Calculated properties

Crystal, Case, Functional, Class margin from G₀W₀ quasiparticle energies [eV]
laitakarite (Bi4Se3), start: r²SCAN, "G0W0's levels and their symmetry (from r2SCAN, with HSE06's spin-orbit coupling)", 0.21